DFT results

compound	symmetry	system	method	remark	result
Ge4S3Se	P-1, #2	Sb incorporated on the Se sublattice, atomically ordered alloy	r2SCAN+rVV10	this charge state isn't settled	Bader charge of the Sb atom (defect charge +1) 0.20 e
H-covered AlN(0001) surface	-	neutral Sb atom on N's site, H on 75% of the outermost-layer atoms, 1.00 nm² cell	r2SCAN+rVV10	charges from the smooth valence density	Bader charge of the Sb atom (in the sixth atomic layer) -2.10 e
clean GaN(10-10)	-	neutral Sb atom on N's site, 1.32 nm² cell	r2SCAN+rVV10	includes a rearrangement of the surface	Bader charge of the Sb atom (in the second atomic layer) -0.05 e; Bader charge of the Sb atom (in the third atomic layer) -0.74 e